Calculated properties

According to HSE06, In on P's site near the interface of Al2O3 on In-terminated InP(001) (4.7 Å into the InP from interface 2, the lower cation-terminated (001) face of InP against Al2O3, at a site bonded to 4 In) (remark: one site in one model; one charge is only metastable; this method missed its lab check) has an ε_vert(-1→-2) − E_VBM(InP) of 1.66 eV, an E_rel (q: -1 → -2, after the vertical transition) of 0.26 eV, an ε_vert(-2→-1) − E_VBM(InP) of 1.14 eV, an E_rel (q: -2 → -1, after the vertical transition) of 0.26 eV and a mass-weighted structural difference between the equilibrium geometries in charge states -1 and -2 of 3.6 amu^½ Å.